C2H5 adsorbed on bare Cu(111), coverage 1.14 per nm², intact; RPBE (remark: the same calculation in r2SCAN+rVV10 missed its lab check); adsorption energy (negative if bound) -0.73 eV
wurtzite ZnO in P63mc; RPBE//rev-vdW-DF2 (remark: not checked against measurements; has imaginary modes); harmonic enthalpy of formation at 298 K (from solid Zn and O2 gas at 1 bar) -1.291 eV/atom
the reaction RhCl3* → RhCl2* + Cl* on Si-terminated MnP-type RhSi(011) (axes b < a < c) precovered with 3.8 N(CH3)2 per nm², 1.58 nm² cell; r²SCAN+rVV10//rev-vdW-DF2 (remark: the same calculation in rev-vdW-DF2 missed its lab check on clean surfaces' barriers; the layer rearranges into a higher form than its reference, and a lower one may exist; an adsorbed state may be short-lived; it may split as it lands); activation barrier from the adsorbed reactant 0.25 eV
monoclinic ZrO2 in P21/c, vacancy of Zr next to interstitial H, charge -3, C1 symmetry, local vibrational mode: the highest of 2, mainly a stretch of O-H; PBEsol at r²SCAN's lattice (remark: the structure may be metastable in r2SCAN; rough, as the stretch pulls hard on its neighbours); harmonic wavenumber 3029 cm-1
SiH2CH3* dissociation into CH3* and SiH2* on the Ni/Si-terminated NiSi(111) surface; rev-vdW-DF2 (remark: not checked against measurements); reaction energy (each species adsorbed separately) -0.44 eV
pristine Ru(0001), ordered monolayer of the thiol C12H23F3S (R-SH → RS* + ½ H2, R = 12,12,12-trifluorododecyl), 4.54 molecules per square nanometre, with 2 in the computational cell; optB88-vdW on rev-vdW-DF2 geometries (remark: not checked against measurements); reaction energy per molecule (from the uncoated surface and the gas, negative if favourable) -3.47 eV
Al–Cl bond scission on Al-terminated θ-CuAl2(001) (Al(N(CH3)2)2Cl* → Al(N(CH3)2)2* + Cl*); RPBE//rev-vdW-DF2; activation barrier from the adsorbed reactant 0.52 eV; energy of the transition state relative to the gas-phase reactant -0.80 eV
the reaction Ti(CH3)Cl* → TiCl* + CH3* on Al-terminated γ-TiAl(110); harmonic transition-state theory on RPBE//rev-vdW-DF2; log10 of the backward rate constant in s⁻¹ (300 °C, per site at unit coverages) 8.1
hydrogenated silicon nitride glass (SiN:H, H atomic fraction 20%) represented by Si44N62H26, one Kr atom, at the migration bottleneck of one model cell, inside a ring containing 9 Si and 9 N, centre 1.71 Å from the nearest atom of the guest-free glass, minimum guest–host distance 2.30 Å (Kr–H); transition-state theory on r²SCAN+rVV10 (remark: not checked against measurements; the glass is a bond-switching model; uncertain by an order of magnitude or more; a real film may be far more permeable); log10 of the permeability in mol/(m s Pa) (that cell's, dilute gas, 25 °C) -51.7; log10 of the permeability in mol/(m s Pa) (that cell's, dilute gas, 200 °C) -38.0; log10 of the permeability in mol/(m s Pa) (that cell's, dilute gas, 400 °C) -31.0
surface step cyclo[CCHCHCHCH]* → cyclo[CCCHCHCH]* + H* on the Ni-terminated δ-Ni2Si(100) surface, axes b < a < c; optB88-vdW//rev-vdW-DF2 (remark: not checked against measurements); reaction energy (each species adsorbed separately) 0.21 eV
amorphous In-Ga-Zn oxide (In:Ga:Zn = 4:1:1), 12 Ga atoms, defect-free, quenched sample 4; LAK on r²SCAN geometries (remark: such values missed their lab check; a learned potential made the glass); mean size of the quadrupole coupling C_Q of ⁷¹Ga (over all) 16.0 MHz; mean size of the quadrupole coupling C_Q of ⁷¹Ga (over the 3 bonded to 4 O) 23.8 MHz; mean size of the quadrupole coupling C_Q of ⁷¹Ga (over the 6 bonded to 5 O) 12.3 MHz; mean size of the quadrupole coupling C_Q of ⁷¹Ga (over the 3 bonded to 6 O) 15.8 MHz
rutile GeO2 in P4_2/mnm, no. 136, aluminum–hydrogen complex (Al_Ge–H_i), charge 0, atom: O with 2 Ge at 1.86 to 1.87 Å and 1 Al at 1.88 Å, 1.9 Å from the defect; DFT-r2SCAN; Bader charge of O (ground state) -1.39 e; change in the Bader charge of O (from the perfect crystal) -0.10 e
WCl2Br → WCl2 + Br (gas phase); r²SCAN-D4//ωB97X-D3(BJ) (remark: not checked against measurements; a ground state's spin is unsure); bond dissociation energy at 0 K 3.91 eV
O interstitial near the o-HfO2(100)/a-SiO2 interface, 1.3 Å into the amorphous SiO2 from interface 1, bonded to 1 O + 1 Si at charge 0, bonded to 1 Hf + 1 Si at charge -2; DFT-HSE06 (remark: one site in one model; a metastable level; this method missed its lab check; includes rebonding); mass-weighted displacement ΔQ between the charge states (0/-1) 14.2 amu^½ Å
otherwise H-covered silicon(001)-2×1, strained by −3.0% in-plane, reaction Cl* + H* → HCl(g) (recombinative desorption; both atoms leave one Si atom) with both atoms from the first of two neighbouring top atoms that aren't dimerised (SiH-Cl and SiH-H), 2.22 nm² slab cell; HSE06-D3(BJ)//r²SCAN+rVV10 (remark: not checked against measurements); reaction energy (to the separated products) 2.34 eV; reaction energy (to the adsorbed products, before desorption) 2.03 eV; desorption energy of the gaseous product 0.31 eV
TiN(111) (B1, Ti-terminated)/Cu(111) (A1) heterojunction, stack given from the bottom upwards, 9:13 matched surface cells, coherency strain up to 0.8%, azimuthal misorientation 14° between successive crystals' close-packed rows; r²SCAN + Landauer transport (remark: this method missed its lab check on sharp joins of pure metals; an idealized interface); specific resistance 1.45 fΩ m²; mean electron reflection probability (incident from the lower TiN) 66.8 %; mean electron reflection probability (incident from the upper Cu) 60.7 %; Landauer conductance per area 0.4384 ×10¹⁵ S/m²